Calculated properties

Compound & Symmetry & Method & Result \\
\hline
Sr2Ir3PdSn4 & P-4m2 & r2SCAN & ⟨q$_{Bader}$⟩(Sr) 1.44 e; ⟨q$_{Bader}$⟩(Ir) -1.37 e; ⟨q$_{Bader}$⟩(Pd) -0.64 e; ⟨q$_{Bader}$⟩(Sn) 0.47 e \\
PdPt$_{2}$Sn$_{6}$ & P$\bar{3}$m1 & r2SCAN & ⟨q$_{Bader}$⟩(Pd) -0.82 e; ⟨q$_{Bader}$⟩(Pt) -1.28 e; ⟨q$_{Bader}$⟩(Sn) 0.56 e \\